Task: estimate the LDA + Landauer transport result for the C40 VSi2(0001)/C40 VSi2(0001) interface with 7 × 10¹⁴ O atoms/cm² (bottom-up layer sequence, 0° between close-packed rows) (remark: the same calculation in r2SCAN missed its lab check on sharp joins of pure metals; an idealized interface; its magnetic state is unsure; a lower structure may exist).
Answer: specific resistance, ↑ spin channel only 6.21 fΩ m² and spin-down specific resistance 5.80 fΩ m²

Task: estimate the PBEsol + Landauer transport result for substitutional Mn on the Si sublattice at the Σ5 (310)[001] symmetric tilt boundary in fluorite CoSi2 (solute coverage of 1.12 nm⁻²) (remark: the same calculation in r2SCAN missed its lab check on pure metals' clean boundaries; a lower structure may exist; what a magnetic solute adds depends strongly on the functional; may not be converged).
Answer: specific resistance, ↑ spin channel only 4.93 fΩ m² and spin-down specific resistance 4.94 fΩ m²

Task: estimate the r2SCAN + Landauer transport result for manganese at a Σ3 (112)[1-10] symmetrical tilt grain boundary in face-centered cubic copper (substitutional solute on the Cu site, 3.19 atoms nm⁻²) (remark: this method missed its lab check on pure metals' clean boundaries; what a magnetic solute adds depends strongly on the functional; may not be converged).
Answer: specific resistance, ↑ spin channel only 0.213 fΩ m² and spin-down specific resistance 0.562 fΩ m²

Task: estimate the PBEsol + Landauer transport result for manganese at a Σ3 (112)[1-10] symmetrical tilt grain boundary in face-centered cubic iridium (substitutional solute on the Ir site, 1.38 atoms nm⁻²) (remark: the same calculation in r2SCAN missed its lab check on pure metals' clean boundaries; what a magnetic solute adds depends strongly on the functional; may not be converged).
Answer: specific resistance, ↑ spin channel only 1.17 fΩ m² and spin-down specific resistance 1.27 fΩ m²

Task: estimate the PBEsol + Landauer transport result for substitutional Mn on the Al site of the Σ9(221)[1-10] symmetric tilt grain boundary in CsCl-type RuAl (solute coverage of 1.25 nm⁻²) (remark: the same calculation in r2SCAN missed its lab check on pure metals' clean boundaries; the solute hardly binds there; the solute's site lies off the boundary plane; what a magnetic solute adds depends strongly on the functional; may not be converged).
Answer: specific resistance, ↑ spin channel only 1.90 fΩ m² and spin-down specific resistance 1.78 fΩ m²